{"formula": "Li2ZnGeS4", "sg": "Aem2", "xc": "DFT (PBEsol)", "remark": "doubtful", "mean electron mass [m_e]": 0.76}
{"formula": "HHgOF", "sg": "Pmn2₁, No. 31", "xc": "DFT (r2SCAN)", "remark": "doubtful: two programs disagree under PBEsol", "mean electron mass [m_e]": 0.33}
{"formula": "Ga₃In₂P₄As", "sg": "Cm, No. 8", "xc": "DFT (r2SCAN)", "mean electron mass [m_e]": 0.09}
{"formula": "Nb₂O₅ (niobium pentoxide)", "sg": "P1̄, No. 2", "experiment": "Nb2O5 (α): electron mass = 4 m_e (oxygen-deficient, n-type, Seebeck effect)", "xc": "AK13", "mean electron mass [m_e]": 1.18}
{"formula": "C4H10Se", "sg": "P1", "case": "+1.5% biaxial strain in the (010) plane, other dimensions held", "xc": "rVV10", "remark": "doubtful", "mean electron mass [m_e]": 0.92}
{"formula": "CO₂ (carbon dioxide)", "sg": "Pnma, No. 62", "case": "external pressure of 0.5 GPa", "xc": "rev-vdW-DF2", "mean electron mass [m_e]": 0.79}
{"formula": "C3H6N8", "sg": "P-1", "case": "at 4 GPa", "xc": "r²SCAN+D3(BJ)", "remark": "doubtful", "mean electron mass [m_e]": 4.40}
{"formula": "Lu₈O₈H₇F", "sg": "R3m, No. 160", "case": "external pressure of 15 GPa", "xc": "hybrid DFT (HSE06)", "mean electron mass [m_e]": 0.81}
{"formula": "Be2SnPbP4", "sg": "I-4", "xc": "optPBE-vdW", "remark": "doubtful: the gap is so narrow that the bands may be inverted", "mean electron mass [m_e]": 0.32}
{"formula": "ordered Al₀.₅Ga₁.₅O₃", "sg": "R3, No. 146", "case": "+2% isotropic strain within the (0001) plane", "xc": "DFT-LDA", "mean electron mass [m_e]": 0.26}
{"formula": "Ca2BiNbO6", "sg": "C2/m", "case": "-3% uniaxial strain along [010]", "xc": "GLLB-SC", "remark": "doubtful", "mean electron mass [m_e]": 0.69}
{"formula": "C₈H₉IN₂O₃", "sg": "P1̄, No. 2", "xc": "HSE03+SOC", "remark": "doubtful", "mean electron mass [m_e]": 3.45}
{"formula": "barium strontium titanium oxide (BaSr₃Ti₄O₁₂)", "sg": "Amm2, No. 38", "xc": "SG4", "mean electron mass [m_e]": 0.57}
{"formula": "C₆H₃F₃", "sg": "C2/c, No. 15", "case": "external pressure of 2 GPa", "xc": "rVV10", "mean electron mass [m_e]": 2.66}
{"formula": "Cd₃Mg₃S₄Se₂", "sg": "P3m1, No. 156", "xc": "hybrid DFT (HSE06)", "mean electron mass [m_e]": 0.21}
{"formula": "Ti₂Au₂AlIn intermetallic", "sg": "P4̄m2, No. 115", "xc": "DFT (r2SCAN)", "remark": "doubtful", "mean electron mass [m_e]": 0.73}
{"formula": "body-centered cubic argon", "experiment": "Ar (solid, Fm-3m): electron mass = 0.5 m_e (from Wannier series of Xe impurity, impurity exciton spectra)", "xc": "r²SCAN+D3(BJ)", "mean electron mass [m_e]": 0.57}
{"formula": "PbMgS2", "sg": "P3m1", "case": "at 8 GPa", "xc": "GLLB-SC", "mean electron mass [m_e]": 0.57}
{"formula": "Al₆PAs₅", "sg": "R3, No. 146", "xc": "DFT (r2SCAN)", "remark": "doubtful", "mean electron mass [m_e]": 0.31}
{"formula": "NiKO₆I", "sg": "P312, No. 149", "case": "+1.2% [0001] uniaxial strain", "xc": "DFT-LDA", "mean electron mass [m_e]": 2.97}
{"formula": "C₁₁H₇N", "sg": "P2₁, No. 4", "xc": "HSE06+D3(BJ)", "mean electron mass [m_e]": 2.76}
{"formula": "C₁₀H₁₀O₄Se₂", "sg": "P1̄, No. 2", "xc": "r²SCAN+D3(BJ)", "remark": "doubtful", "mean electron mass [m_e]": 1.68}
{"formula": "Ga₂Zn₂N₂SO", "sg": "Pm, No. 6", "xc": "DFT (PBEsol)", "remark": "doubtful: the gap is so narrow that the bands may be inverted", "mean electron mass [m_e]": 0.12}
{"formula": "HgPb₃S₃Se", "sg": "R3m, No. 160", "xc": "DFT (PBEsol)", "remark": "doubtful: the k-points may have missed a band edge, or a crossing of bands", "mean electron mass [m_e]": 0.22}
{"formula": "C₃H₅N₃O₈", "sg": "Cmc2₁, No. 36", "xc": "r²SCAN+D3(BJ)", "remark": "doubtful", "mean electron mass [m_e]": 6.68}
{"formula": "CaO (calcium oxide)", "sg": "Pm3̄m, No. 221", "experiment": "CaO (phase not stated): electron mass = 0.68 m_e (700 to 800 K, polaron, Hall mobility)", "xc": "hybrid DFT (HSE06)", "mean electron mass [m_e]": 0.59}
{"formula": "HgCd₅S₃Te₃", "sg": "Cm, No. 8", "case": "+1.6% biaxial strain in (001), no Poisson relaxation", "xc": "HLE17", "mean electron mass [m_e]": 0.13}
{"formula": "Sr3Hf2S7", "sg": "I4/mmm", "xc": "LAK", "mean electron mass [m_e]": 0.29}
{"formula": "lead scandium bismuth oxide (Pb₂ScBiO₆)", "sg": "R3̄, No. 148", "xc": "optPBE-vdW", "mean electron mass [m_e]": 0.55}
{"formula": "C₄H₉NO₂Se", "sg": "P1̄, No. 2", "case": "-0.5% [010] uniaxial strain", "xc": "r²SCAN+D3(BJ)", "remark": "doubtful", "mean electron mass [m_e]": 2.12}
{"formula": "LiNa₂SbSe₄", "sg": "I4̄, No. 82", "case": "keeping the Na₂LiPSe₄ lattice", "xc": "hybrid DFT (HSE06)", "mean electron mass [m_e]": 0.59}
{"formula": "Ga₂SiGeO₆", "sg": "P31m, No. 157", "xc": "mBEEF", "mean electron mass [m_e]": 0.32}